1. BaAl2SnO6 in R32, at 1.5 GPa: HSE06@PBE theoretical electronic band gap 1.66 eV